Relaxed structures from a DFT study of interstitial O at the coincidence interface of tetragonal MoSi2(110) with β-Si3N4(0001)

They can include metastable forms and reference structures, such as a clean host or a free molecule. Learned potentials proposed many of the starting structures, and made any amorphous part.

A periodic cell (Mo27OSi54), relaxed in r2SCAN:
82
Lattice="9.6053 0 0 0 9.6053 0 4.8027 4.8027 11.7272" pbc="T T T"
Mo 0.011 9.604 0.025
Mo 3.195 9.605 0.025
Mo 6.405 9.605 0.006
Si 1.603 1.747 1.197
Si 1.603 7.856 1.197
Si 4.815 1.638 1.272
Si 7.996 1.637 1.272
Si 1.603 4.802 1.275
Si 4.814 4.802 1.284
Si 7.997 4.802 1.284
Si 4.815 7.966 1.272
Si 7.996 7.966 1.272
Si 3.318 9.605 2.533
Si 9.493 9.604 2.533
Si 3.214 3.218 2.613
Si 6.406 3.199 2.631
Si 9.598 3.219 2.612
Si 3.214 6.385 2.613
Si 6.406 6.404 2.631
Si 9.598 6.385 2.612
Si 6.406 9.604 2.623
O 1.603 9.604 3.036
Mo 1.603 4.802 3.886
Mo 4.816 4.802 3.916
Mo 7.995 4.802 3.916
Mo 4.784 8.011 3.899
Mo 8.027 8.01 3.898
Mo 4.785 11.199 3.898
Mo 8.028 11.197 3.899
Mo 11.209 1.793 4.012
Mo 11.208 7.81 4.013
Si 3.215 3.231 5.228
Si 6.406 3.205 5.2
Si 9.597 3.231 5.228
Si 3.215 6.373 5.228
Si 6.406 6.399 5.2
Si 9.597 6.373 5.228
Si 6.406 9.605 5.193
Si 3.175 9.605 5.252
Si 9.636 9.605 5.252
Si 4.812 4.802 6.541
Si 8 4.802 6.541
Si 4.8 8.003 6.533
Si 8.011 8.002 6.533
Si 11.209 7.977 6.54
Si 4.8 11.206 6.533
Si 8.012 11.206 6.533
Si 11.209 11.231 6.54
Si 11.209 4.802 6.556
Mo 3.215 3.213 7.835
Mo 9.596 3.213 7.836
Mo 3.215 6.391 7.836
Mo 6.406 6.407 7.822
Mo 9.596 6.391 7.835
Mo 6.406 9.604 7.806
Mo 9.608 9.604 7.828
Mo 12.809 9.604 7.828
Mo 6.406 12.803 7.822
Si 4.807 4.802 9.112
Si 8.004 4.802 9.112
Si 11.208 4.802 9.116
Si 4.797 8.008 9.099
Si 8.014 8.008 9.099
Si 11.208 7.996 9.104
Si 4.797 11.202 9.099
Si 8.014 11.202 9.099
Si 11.208 11.213 9.104
Si 6.406 6.405 10.424
Si 9.608 6.4 10.438
Si 12.809 6.4 10.438
Si 6.406 9.604 10.413
Si 9.62 9.604 10.42
Si 12.797 9.604 10.42
Si 6.406 12.803 10.424
Si 9.608 12.809 10.438
Si 12.808 12.809 10.438
Mo 8.023 8.025 11.701
Mo 11.208 8.007 11.724
Mo 14.394 8.025 11.701
Mo 8.023 11.184 11.701
Mo 11.208 11.202 11.724
Mo 14.394 11.184 11.701

A periodic cell (Mo27OSi54), relaxed in r2SCAN:
82
Lattice="9.6053 0 0 0 9.6053 0 4.8027 4.8027 11.7272" pbc="T T T"
Si 4.703 1.411 0.327
Si 4.768 4.732 0.311
Si 8.088 4.797 0.326
Si 1.597 7.903 0.345
Si 8.06 1.44 0.418
Si 1.588 1.506 0.352
Si 1.59 4.7 0.354
Si 4.8 7.91 0.353
Si 7.994 7.912 0.352
O 6.844 2.653 0.686
Si 3.207 3.097 1.68
Si 9.578 3.09 1.695
Si 3.195 6.305 1.678
Si 6.403 6.294 1.68
Si 9.616 6.322 1.693
Si 3.178 9.489 1.693
Si 6.41 9.527 1.695
Si 9.615 9.491 1.71
Si 6.369 3.131 2.132
Mo 1.604 1.498 2.976
Mo 4.779 1.484 3.009
Mo 1.596 4.704 2.974
Mo 4.788 4.712 2.973
Mo 8.016 4.721 3.008
Mo 1.6 7.9 2.972
Mo 4.796 7.904 2.974
Mo 8.001 7.896 2.976
Mo 8.052 1.448 3.078
Si 3.183 3.102 4.269
Si 9.619 3.103 4.282
Si 3.186 6.314 4.267
Si 6.398 6.317 4.269
Si 9.607 6.309 4.27
Si 3.191 9.498 4.27
Si 6.397 9.486 4.282
Si 9.611 9.494 4.285
Si 6.431 3.069 4.423
Si 4.788 4.712 5.603
Si 8.009 4.716 5.608
Si 11.201 4.705 5.595
Si 4.794 7.904 5.595
Si 7.998 7.903 5.597
Si 11.2 7.905 5.592
Si 4.784 11.096 5.608
Si 8.018 11.087 5.623
Si 11.203 11.107 5.597
Mo 3.196 3.109 6.885
Mo 6.393 3.107 6.903
Mo 9.603 3.108 6.893
Mo 3.199 6.301 6.875
Mo 6.391 6.304 6.885
Mo 9.59 6.295 6.864
Mo 3.205 9.516 6.864
Mo 6.392 9.502 6.893
Mo 9.591 9.514 6.865
Si 11.198 7.907 8.11
Si 4.787 4.713 8.174
Si 7.999 4.709 8.171
Si 11.198 4.71 8.168
Si 4.79 7.908 8.168
Si 7.989 7.907 8.163
Si 4.791 11.107 8.171
Si 7.995 11.11 8.172
Si 11.198 11.116 8.163
Si 6.388 6.303 9.5
Si 9.592 6.324 9.467
Si 12.791 6.314 9.514
Si 6.398 9.51 9.498
Si 9.593 9.512 9.459
Si 12.781 9.513 9.467
Si 6.391 12.715 9.503
Si 9.595 12.707 9.498
Si 12.803 12.717 9.499
Mo 11.146 7.96 10.562
Mo 4.797 4.703 10.787
Mo 7.983 4.691 10.781
Mo 11.189 4.712 10.783
Mo 4.788 7.916 10.783
Mo 7.978 7.896 10.798
Mo 4.809 11.122 10.781
Mo 7.996 11.109 10.785
Mo 11.209 11.127 10.798

A periodic cell (Mo27OSi54), relaxed in r2SCAN:
82
Lattice="9.6053 0 0 0 9.6053 0 4.8027 4.8027 11.7272" pbc="T T T"
Si 7.96 1.416 0.43
Si 1.676 1.48 0.446
Si 7.896 7.701 0.445
Si 4.783 1.383 0.472
Si 1.581 4.595 0.471
Si 4.79 4.586 0.464
Si 7.993 4.593 0.472
Si 1.648 7.729 0.537
Si 4.781 7.795 0.471
O 0.434 8.944 0.806
Si 3.203 3.005 1.812
Si 6.388 2.988 1.796
Si 9.596 2.977 1.799
Si 3.202 6.174 1.829
Si 6.371 6.173 1.812
Si 9.603 6.21 1.814
Si 3.166 9.379 1.814
Si 6.399 9.386 1.799
Si 9.561 9.42 2.251
Mo 1.603 1.405 3.128
Mo 4.789 1.387 3.093
Mo 7.98 1.396 3.092
Mo 1.589 4.58 3.095
Mo 4.793 4.584 3.091
Mo 7.989 4.587 3.093
Mo 4.797 7.787 3.095
Mo 7.971 7.773 3.127
Mo 1.639 7.737 3.197
Si 3.195 2.993 4.389
Si 6.378 2.998 4.386
Si 9.59 3 4.388
Si 3.199 6.177 4.404
Si 6.383 6.181 4.389
Si 9.59 6.17 4.401
Si 3.206 9.391 4.401
Si 6.375 9.391 4.388
Si 9.625 9.357 4.542
Si 4.788 4.588 5.712
Si 7.987 4.588 5.714
Si 11.191 4.586 5.716
Si 4.79 7.791 5.716
Si 7.977 7.78 5.728
Si 11.211 7.77 5.742
Si 4.788 10.994 5.714
Si 7.981 11.001 5.722
Si 11.202 11.005 5.727
Mo 3.177 2.979 6.983
Mo 6.391 2.985 6.994
Mo 9.584 2.987 7.004
Mo 3.178 6.198 6.985
Mo 6.397 6.199 6.983
Mo 9.584 6.186 7.012
Mo 3.19 9.397 7.012
Mo 6.389 9.398 7.004
Mo 9.585 9.396 7.022
Si 4.785 4.59 8.229
Si 7.983 4.591 8.287
Si 11.182 4.59 8.282
Si 4.785 7.8 8.282
Si 7.984 7.79 8.29
Si 11.188 7.793 8.291
Si 4.785 10.998 8.287
Si 7.979 11.002 8.293
Si 11.191 10.998 8.29
Si 6.368 6.197 9.586
Si 9.59 6.193 9.617
Si 12.786 6.195 9.578
Si 6.39 9.4 9.619
Si 9.583 9.398 9.622
Si 12.788 9.391 9.617
Si 6.378 12.603 9.633
Si 9.581 12.591 9.618
Si 12.785 12.613 9.586
Mo 4.733 4.643 10.681
Mo 7.981 4.599 10.902
Mo 11.171 4.579 10.917
Mo 4.796 7.81 10.917
Mo 8.001 7.806 10.9
Mo 11.189 7.792 10.904
Mo 4.777 11 10.902
Mo 7.99 10.992 10.906
Mo 11.175 10.98 10.9

A periodic cell (Mo27OSi54), relaxed in r2SCAN:
82
Lattice="9.6053 0 0 0 9.6053 0 4.8027 4.8027 11.7272" pbc="T T T"
Mo 9.561 7.175 0.604
Mo 3.165 0.792 0.691
Mo 6.351 0.792 0.691
Mo 9.561 0.776 0.671
Mo 3.166 3.973 0.686
Mo 6.351 3.973 0.686
Mo 9.561 3.97 0.682
Mo 3.16 7.19 0.675
Mo 6.356 7.19 0.675
Si 1.559 5.578 1.942
Si 7.958 5.578 1.942
Si 1.554 2.381 1.965
Si 4.758 2.386 1.984
Si 7.962 2.38 1.965
Si 4.758 5.581 1.96
Si 1.555 8.783 1.956
Si 4.758 8.785 1.967
Si 7.961 8.783 1.956
Si 3.159 3.98 3.294
Si 6.358 3.98 3.294
Si 9.561 3.981 3.283
Si 3.16 7.183 3.285
Si 6.357 7.183 3.285
Si 9.561 7.188 3.266
Si 3.155 10.38 3.308
Si 6.362 10.38 3.308
Si 9.561 10.383 3.29
Mo 4.758 2.372 4.646
Mo 7.963 2.387 4.575
Mo 11.159 2.387 4.575
Mo 4.758 5.579 4.579
Mo 7.968 5.595 4.559
Mo 11.154 5.595 4.559
Mo 4.758 8.773 4.568
Mo 7.969 8.775 4.564
Mo 11.153 8.775 4.564
Si 9.561 7.177 5.847
Si 3.085 4.023 5.851
Si 6.431 4.022 5.852
Si 9.56 3.98 5.863
Si 3.156 7.192 5.86
Si 6.36 7.192 5.86
Si 3.143 10.364 5.895
Si 6.373 10.363 5.895
Si 9.561 10.39 5.867
Si 4.757 12.308 7.127
Si 4.758 5.623 7.193
Si 7.985 5.609 7.185
Si 11.137 5.609 7.185
Si 4.758 8.756 7.195
Si 8.004 8.753 7.176
Si 11.118 8.753 7.176
Si 7.96 11.989 7.195
Si 11.161 11.989 7.194
Mo 9.56 3.993 8.489
Mo 6.412 4.07 8.488
Mo 12.708 4.069 8.488
Mo 6.374 7.17 8.489
Mo 9.561 7.164 8.489
Mo 12.749 7.17 8.489
Mo 6.558 10.256 8.489
Mo 12.565 10.256 8.489
Mo 9.561 10.39 8.489
O 4.759 11.228 8.49
Si 4.758 5.623 9.784
Si 7.985 5.61 9.792
Si 11.137 5.609 9.792
Si 4.758 8.755 9.782
Si 8.004 8.753 9.801
Si 11.118 8.753 9.801
Si 7.961 11.989 9.782
Si 11.161 11.989 9.783
Si 4.757 12.309 9.851
Si 6.361 7.191 11.117
Si 9.561 7.176 11.13
Si 12.761 7.192 11.117
Si 6.373 10.363 11.083
Si 9.561 10.389 11.111
Si 12.749 10.363 11.083
Si 6.432 13.627 11.126
Si 9.561 13.585 11.114
Si 12.69 13.628 11.126

A periodic cell (Mo27OSi54), relaxed in r2SCAN:
82
Lattice="9.6053 0 0 0 9.6053 0 4.8027 4.8027 11.7272" pbc="T T T"
Mo 3.222 0.018 0.015
Mo 6.413 0.009 0.015
Mo 3.229 3.223 0.012
Mo 0.022 6.43 0.013
Mo 3.226 6.427 0.017
Mo 6.422 6.423 0.015
Si 7.994 1.59 0.856
Si 1.599 1.631 1.293
Si 4.832 1.624 1.308
Si 1.635 4.836 1.279
Si 4.804 4.837 1.295
Si 8.035 4.8 1.293
Si 1.636 8.005 1.295
Si 4.82 8.022 1.311
Si 8.028 8.033 1.308
O 8.472 2.067 2.302
Si 3.214 3.215 2.636
Si 9.686 3.282 2.57
Si 3.223 6.424 2.643
Si 6.426 6.417 2.635
Si 9.62 6.415 2.636
Si 3.216 9.627 2.635
Si 6.33 3.309 2.662
Si 9.714 9.53 2.662
Si 6.394 9.594 2.677
Mo 4.801 1.628 3.918
Mo 1.62 4.821 3.929
Mo 4.806 4.833 3.934
Mo 8.013 4.812 3.932
Mo 1.632 8.007 3.935
Mo 4.819 8.02 3.931
Mo 8.032 8.002 3.918
Mo 1.611 11.214 3.933
Mo 7.969 11.17 4.153
Si 3.211 3.221 5.216
Si 6.415 3.2 5.249
Si 9.614 3.21 5.201
Si 3.213 6.415 5.213
Si 6.418 6.422 5.217
Si 9.625 6.412 5.216
Si 3.22 9.62 5.217
Si 9.604 9.616 5.249
Si 6.416 9.618 5.256
Si 4.822 4.815 6.544
Si 8.021 4.814 6.547
Si 11.216 4.811 6.542
Si 4.819 8.02 6.543
Si 11.22 8.023 6.544
Si 11.219 11.222 6.547
Si 8.022 8.013 6.552
Si 4.812 11.223 6.552
Si 8.021 11.222 6.605
Mo 3.214 3.22 7.83
Mo 9.627 3.223 7.841
Mo 3.216 6.416 7.813
Mo 6.426 6.416 7.823
Mo 9.625 6.415 7.83
Mo 3.215 9.627 7.823
Mo 6.413 3.228 7.852
Mo 6.414 9.615 7.85
Mo 9.633 9.613 7.852
Si 4.832 4.808 9.107
Si 8.024 4.819 9.121
Si 11.216 4.812 9.113
Si 4.841 8.043 9.092
Si 8.026 8.022 9.118
Si 11.212 8.033 9.107
Si 4.821 11.227 9.118
Si 8.023 11.225 9.123
Si 11.223 11.225 9.121
Si 12.86 6.455 10.292
Si 6.443 6.421 10.434
Si 9.612 6.422 10.447
Si 6.434 9.635 10.43
Si 9.619 9.632 10.446
Si 12.826 9.643 10.434
Si 6.431 12.82 10.446
Si 9.614 12.815 10.448
Si 12.826 12.812 10.447
Mo 4.875 8.076 11.637
Mo 4.839 4.803 11.707
Mo 11.207 8.04 11.707

A periodic cell (Mo27OSi54), relaxed in r2SCAN:
82
Lattice="9.6053 0 0 0 9.6053 0 4.8027 4.8027 11.7272" pbc="T T T"
Mo 0.026 3.182 -0.001
Mo 6.4 6.413 0
Si 8.039 4.821 1.24
Si 4.746 1.528 1.347
Si 8.103 1.5 1.255
Si 1.613 1.595 1.281
Si 1.611 4.788 1.282
Si 4.718 4.885 1.256
Si 1.604 7.991 1.274
Si 4.812 8 1.281
Si 8.006 7.999 1.283
O 5.96 2.744 1.616
Si 3.228 3.179 2.625
Si 9.601 3.186 2.609
Si 3.191 6.41 2.622
Si 6.404 6.382 2.609
Si 9.612 6.393 2.607
Si 3.192 9.579 2.639
Si 6.397 9.615 2.625
Si 9.628 9.578 2.622
Si 6.438 3.219 3.061
Mo 1.605 4.792 3.903
Mo 4.79 4.81 3.938
Mo 8.019 4.801 3.902
Mo 1.601 7.989 3.901
Mo 4.805 7.985 3.905
Mo 8.011 7.992 3.903
Mo 8.028 11.178 3.938
Mo 11.203 11.192 3.905
Mo 4.755 11.142 4.008
Si 3.187 3.191 5.211
Si 9.623 3.191 5.198
Si 3.199 6.398 5.199
Si 6.409 6.405 5.198
Si 9.621 6.403 5.196
Si 3.195 9.583 5.214
Si 6.409 9.574 5.211
Si 9.616 9.586 5.199
Si 6.374 3.157 5.352
Si 4.798 4.805 6.537
Si 8.019 4.8 6.532
Si 11.211 4.794 6.524
Si 4.809 7.991 6.526
Si 8.012 7.992 6.524
Si 11.212 7.993 6.521
Si 8.023 11.185 6.537
Si 11.21 11.196 6.526
Si 4.789 11.175 6.553
Mo 3.217 6.384 7.793
Mo 6.416 6.392 7.814
Mo 9.608 6.39 7.804
Mo 3.216 9.603 7.795
Mo 6.415 9.591 7.822
Mo 9.602 9.604 7.793
Mo 3.204 12.802 7.822
Mo 6.414 12.801 7.832
Mo 9.61 12.803 7.814
Si 11.213 7.996 9.039
Si 4.807 4.798 9.1
Si 8.019 4.801 9.103
Si 11.214 4.798 9.097
Si 4.817 7.995 9.092
Si 8.016 7.996 9.097
Si 4.811 11.198 9.101
Si 8.016 11.195 9.1
Si 11.213 11.205 9.092
Si 6.418 6.391 10.429
Si 9.621 6.403 10.444
Si 12.82 6.413 10.396
Si 6.409 9.598 10.428
Si 9.631 9.602 10.396
Si 12.819 9.6 10.388
Si 6.416 12.803 10.432
Si 9.61 12.805 10.429
Si 12.817 12.796 10.428
Mo 11.266 8.048 11.491
Mo 11.222 4.8 11.712
Mo 8.018 8.004 11.712
Mo 4.81 11.197 11.714
Mo 7.998 11.211 11.71
Mo 4.824 14.385 11.71
Mo 8.01 14.397 11.716

A periodic cell (Mo27OSi54), relaxed in r2SCAN:
82
Lattice="9.6053 0 0 0 9.6053 0 4.8027 4.8027 11.7272" pbc="T T T"
Mo 9.599 0.001 0.002
Mo 6.383 3.192 0.013
Mo 9.599 3.186 0.002
Mo 3.191 6.396 0.018
Mo 9.602 6.396 0.006
Mo 6.382 9.601 0.013
Mo 6.397 6.396 0.085
Si 1.592 1.594 1.285
Si 4.789 1.594 1.302
Si 7.985 1.594 1.305
Si 4.746 4.723 1.29
Si 1.577 4.794 1.299
Si 8.011 4.782 1.333
Si 1.578 7.999 1.299
Si 8.011 8.011 1.333
Si 4.747 8.07 1.29
Si 3.16 3.169 2.623
Si 6.386 3.194 2.633
Si 9.622 3.151 2.614
Si 3.146 6.397 2.631
Si 6.066 6.395 2.565
Si 9.62 6.397 2.633
Si 3.16 9.623 2.623
Si 6.386 9.598 2.633
Si 9.623 9.642 2.614
Mo 8.118 4.597 3.927
Mo 4.699 4.742 3.927
Mo 11.205 4.781 3.927
O 7.147 6.398 3.927
Mo 11.205 8.012 3.927
Mo 4.7 8.053 3.927
Mo 8.12 8.196 3.927
Mo 4.777 11.2 3.927
Mo 7.985 11.199 3.927
Mo 11.211 11.199 3.927
Si 3.16 3.17 5.231
Si 6.386 3.194 5.221
Si 9.622 3.151 5.24
Si 3.146 6.397 5.223
Si 9.62 6.397 5.221
Si 3.16 9.623 5.231
Si 6.386 9.598 5.221
Si 9.622 9.642 5.24
Si 6.066 6.395 5.29
Si 8.012 4.782 6.521
Si 8.012 8.011 6.521
Si 7.986 11.199 6.549
Si 4.747 4.723 6.564
Si 11.183 4.794 6.555
Si 11.183 7.998 6.555
Si 4.747 8.07 6.564
Si 4.79 11.199 6.552
Si 11.198 11.199 6.569
Mo 6.397 6.396 7.769
Mo 9.602 6.396 7.848
Mo 12.796 6.396 7.837
Mo 6.382 9.601 7.841
Mo 6.382 12.797 7.841
Mo 9.6 9.607 7.852
Mo 12.78 9.606 7.856
Mo 9.6 12.791 7.852
Mo 12.78 12.792 7.856
Si 4.789 4.797 9.122
Si 7.994 4.793 9.108
Si 11.191 4.798 9.131
Si 4.789 7.996 9.121
Si 7.994 7.999 9.108
Si 11.192 7.995 9.131
Si 4.788 11.199 9.133
Si 7.992 11.199 9.126
Si 11.186 11.199 9.15
Si 6.384 6.396 10.431
Si 9.591 6.396 10.448
Si 12.795 6.396 10.455
Si 6.389 9.6 10.45
Si 9.592 9.599 10.46
Si 12.797 9.596 10.473
Si 6.389 12.798 10.45
Si 9.592 12.799 10.46
Si 12.798 12.802 10.473
Mo 7.977 4.803 11.725
Mo 7.977 7.989 11.725

A periodic cell (Mo27OSi54), relaxed in r2SCAN:
82
Lattice="9.6053 0 0 0 9.6053 0 4.8027 4.8027 11.7272" pbc="T T T"
Mo 3.23 0.045 0.075
Mo 0.049 3.238 0.087
Mo 3.235 3.249 0.092
Mo 6.441 3.228 0.09
Mo 0.06 6.424 0.092
Mo 3.248 6.437 0.088
Mo 6.461 6.418 0.076
Mo 0.04 9.63 0.09
Mo 6.399 9.586 0.311
Si 1.64 1.638 1.374
Si 4.844 1.617 1.406
Si 8.043 1.626 1.359
Si 1.642 4.831 1.371
Si 4.847 4.839 1.375
Si 8.054 4.829 1.374
Si 1.649 8.036 1.375
Si 4.845 8.035 1.414
Si 8.033 8.033 1.407
Si 3.251 3.231 2.702
Si 6.45 3.231 2.705
Si 9.644 3.228 2.7
Si 3.248 6.436 2.701
Si 6.45 6.43 2.71
Si 9.648 6.439 2.702
Si 3.241 9.639 2.71
Si 9.648 9.638 2.705
Si 6.45 9.639 2.763
Mo 1.643 1.637 3.988
Mo 4.842 1.645 4.01
Mo 8.056 1.639 3.999
Mo 1.644 4.833 3.971
Mo 4.855 4.832 3.981
Mo 8.053 4.831 3.988
Mo 1.644 8.044 3.981
Mo 4.843 8.032 4.008
Mo 8.062 8.03 4.01
Si 3.27 6.459 5.25
Si 3.26 3.224 5.265
Si 6.453 3.235 5.279
Si 9.645 3.229 5.271
Si 6.454 6.439 5.276
Si 9.641 6.45 5.265
Si 3.249 9.643 5.276
Si 6.452 9.641 5.281
Si 9.651 9.642 5.279
Si 11.289 4.872 6.45
Si 4.871 4.838 6.592
Si 8.04 4.838 6.604
Si 8.048 8.048 6.604
Si 4.863 8.052 6.588
Si 11.255 8.06 6.592
Si 4.86 11.237 6.604
Si 8.043 11.232 6.606
Si 11.255 11.229 6.605
Mo 3.303 6.493 7.795
Mo 6.454 3.237 7.9
Mo 6.461 6.442 7.898
Mo 9.636 6.457 7.864
Mo 3.254 9.65 7.898
Mo 6.457 9.646 7.902
Mo 9.653 9.643 7.9
Mo 3.268 12.825 7.865
Mo 9.645 12.834 7.9
Si 11.226 4.81 8.741
Si 8.063 4.844 9.193
Si 4.83 4.851 9.178
Si 11.267 8.019 9.178
Si 4.866 8.056 9.164
Si 8.035 8.057 9.18
Si 4.867 11.225 9.18
Si 8.052 11.241 9.196
Si 11.26 11.252 9.193
O 11.702 5.288 10.187
Si 6.446 6.435 10.521
Si 9.56 6.53 10.546
Si 12.918 6.501 10.455
Si 6.455 9.643 10.528
Si 9.658 9.636 10.52
Si 12.851 9.634 10.521
Si 12.945 12.75 10.547
Si 6.447 12.846 10.52
Si 9.625 12.813 10.562

A periodic cell (Mo18N32OSi60), relaxed in r2SCAN with the first 23 atoms held:
111
Lattice="6.7653 3.9183 0 -6.7868 3.9183 0 -1.0811 -1.0037 25.6823" pbc="T T T"
Si 0.941 5.972 0.062
Si -1.413 4.756 0.24
Mo -3.772 3.502 0.374
Si 0.759 0.897 0.512
Mo 5.305 3.437 0.501
Si 3.086 4.744 0.546
Mo 0.748 3.453 0.586
N -0.237 2.461 22.421
N 4.633 2.502 22.407
N -4.623 2.764 22.398
Si 1.504 2.248 22.485
Si 3.913 4.116 22.478
Si 1.093 5.274 22.542
N 2.167 3.876 22.606
N -2.298 1.153 23.783
N 2.047 1.276 23.806
Si -4.085 3.576 23.821
Si -1.153 2.476 23.9
N -2.33 3.887 23.904
Si -1.728 5.633 23.895
N 0.05 5.395 23.954
Si -2.576 1.001 25.525
Si 1.743 1.267 25.553
Si -2.638 4.098 2.538
Si -0.379 0.175 2.626
Si -4.885 2.803 2.607
Si 4.146 2.773 2.622
Mo -2.627 1.502 2.7
Mo 1.896 1.477 2.692
Si -0.388 2.784 2.67
Si 1.897 4.097 2.675
Mo -0.375 5.402 2.661
Si -1.496 4.751 4.839
Si 0.776 0.83 4.859
Si -1.498 2.134 4.898
Si 3.021 2.132 4.88
Mo -3.755 3.444 4.881
Mo 0.759 3.439 4.904
Mo 5.276 3.437 4.887
Si 3.024 4.753 4.869
Si 0.746 6.047 4.854
Si -0.364 0.166 7.124
Mo -2.619 1.476 7.101
Mo 1.898 1.479 7.101
Si -4.882 2.78 7.096
Si -0.357 2.788 7.125
Si 4.15 2.784 7.098
Si -2.639 4.081 7.118
Mo -0.366 5.395 7.091
Si 1.884 4.087 7.164
Mo -3.74 3.418 9.286
Mo 5.264 3.445 9.271
Si -1.48 4.743 9.308
Si 0.79 0.827 9.35
Si -1.476 2.122 9.374
Si 3.025 2.115 9.381
Mo 0.781 3.452 9.352
Si 3.021 4.755 9.401
Si 0.738 6.048 9.373
Si -0.294 0.003 11.394
Si -2.535 4.038 11.407
Mo -2.589 1.406 11.543
Mo 1.917 1.368 11.545
Mo -0.513 5.421 11.491
Si 2.056 3.882 11.607
Si 4.176 2.59 11.961
Si -0.389 2.137 12.38
Si -4.296 3.023 12.463
O 0.867 4.747 12.663
N -1.94 6.47 13.734
Si 1.682 2.166 13.933
Si 4.119 4.215 13.87
N -0.079 2.476 14.032
N -4.691 2.685 14.105
N 2.442 3.752 14.193
Si 1.356 5.066 14.228
N -2.312 3.88 15.174
Si -1.601 5.503 15.195
Si -1.209 2.504 15.331
N -2.2 1.063 15.365
N 2.037 1.321 15.415
Si -4.061 3.651 15.378
N 0.141 5.2 15.407
Si 3.989 4.074 16.739
N -2.071 6.369 16.673
Si 1.509 2.25 16.79
N -0.247 2.465 16.786
N -4.581 2.8 16.808
N 2.219 3.88 16.822
Si 1.146 5.283 16.854
Si -1.626 5.501 18.142
N -2.282 0.997 18.183
N 1.973 1.379 18.219
Si -1.268 2.449 18.185
Si -4.086 3.684 18.209
N -2.329 3.876 18.154
N 0.131 5.326 18.239
Si 1.475 2.26 19.634
N -0.286 2.439 19.617
N 4.672 2.451 19.578
N -4.609 2.826 19.62
Si 3.947 4.07 19.609
N 2.183 3.882 19.666
Si 1.129 5.303 19.669
N -2.321 1.018 21.026
N 1.972 1.383 21.045
Si -1.286 2.451 21.04
Si -4.099 3.685 21.03
Si -1.639 5.507 21.023
N -2.342 3.881 21.074
N 0.117 5.312 21.084

A periodic cell (Mo18N32OSi60), relaxed in r2SCAN with the first 23 atoms held:
111
Lattice="6.7653 3.9183 0 -6.7868 3.9183 0 -1.0811 -1.0037 25.6823" pbc="T T T"
Si 0.941 5.972 0.062
Si -1.413 4.756 0.24
Mo -3.772 3.502 0.374
Si 0.759 0.897 0.512
Mo 5.305 3.437 0.501
Si 3.086 4.744 0.546
Mo 0.748 3.453 0.586
N -0.237 2.461 22.421
N 4.633 2.502 22.407
N -4.623 2.764 22.398
Si 1.504 2.248 22.485
Si 3.913 4.116 22.478
Si 1.093 5.274 22.542
N 2.167 3.876 22.606
N -2.298 1.153 23.783
N 2.047 1.276 23.806
Si -4.085 3.576 23.821
Si -1.153 2.476 23.9
N -2.33 3.887 23.904
Si -1.728 5.633 23.895
N 0.05 5.395 23.954
Si -2.576 1.001 25.525
Si 1.743 1.267 25.553
Si -2.623 4.081 2.542
Si -0.362 0.156 2.628
Si -4.866 2.786 2.618
Si 4.165 2.755 2.627
Mo -2.61 1.486 2.702
Mo 1.914 1.46 2.696
Si -0.369 2.766 2.675
Si 1.914 4.078 2.677
Mo -0.356 5.386 2.669
Si -1.465 4.716 4.844
Si 0.808 0.8 4.859
Si -1.466 2.103 4.907
Si 3.055 2.1 4.887
Mo -3.72 3.413 4.895
Mo 0.791 3.406 4.913
Mo 5.308 3.407 4.897
Si 3.058 4.721 4.869
Si 0.777 6.016 4.869
Si -0.321 0.121 7.137
Mo -2.58 1.437 7.116
Mo 1.952 1.432 7.112
Si -4.824 2.745 7.106
Si -0.311 2.741 7.139
Si 4.199 2.742 7.114
Mo -0.326 5.349 7.101
Si -2.587 4.04 7.155
Si 1.929 4.043 7.155
Mo 0.796 3.381 9.319
Mo 5.351 3.367 9.293
Si 0.838 5.995 9.289
Si 0.821 0.784 9.357
Si -1.454 2.045 9.351
Si 3.069 2.103 9.357
Mo -3.706 3.374 9.371
Si -1.398 4.687 9.413
Si 3.067 4.663 9.44
Si -0.351 0.201 11.469
Mo 1.854 1.496 11.504
Si -2.665 4.385 11.477
Mo -0.085 5.423 11.517
Mo -2.585 1.23 11.582
Si 2.034 3.938 11.858
Si 4.593 2.651 12.282
O -2.126 3.063 12.418
Si -0.392 3.062 12.393
Si -5.104 3.197 12.38
Si 1.521 2.189 13.904
N 2.092 3.94 13.883
Si 0.904 5.288 13.906
N -0.199 2.513 14.022
N 4.479 2.651 14.028
N -4.75 2.75 13.998
Si 3.851 4.28 13.973
N -2.399 3.938 15.214
Si -1.313 2.554 15.33
Si -4.136 3.69 15.315
Si -1.749 5.57 15.312
N -2.379 1.155 15.402
N 1.954 1.38 15.37
N -0.004 5.348 15.377
N 2.129 3.916 16.714
Si 1.427 2.286 16.76
N -0.331 2.482 16.772
N 4.611 2.504 16.776
N -4.657 2.852 16.755
Si 3.89 4.122 16.779
Si 1.066 5.34 16.76
N -2.355 1.037 18.207
N 1.914 1.409 18.186
Si -1.327 2.479 18.191
Si -4.142 3.712 18.172
N -2.38 3.906 18.165
N 0.096 5.345 18.207
Si -1.666 5.529 18.18
Si 1.44 2.272 19.62
N -0.321 2.452 19.61
N 4.653 2.47 19.613
N -4.644 2.848 19.596
N 2.154 3.891 19.641
Si 3.916 4.083 19.625
Si 1.102 5.318 19.636
N -2.339 1.029 21.035
N 1.954 1.39 21.031
Si -1.301 2.459 21.045
Si -4.117 3.689 21.015
Si -1.643 5.508 21.032
N -2.356 3.885 21.079
N 0.113 5.314 21.078
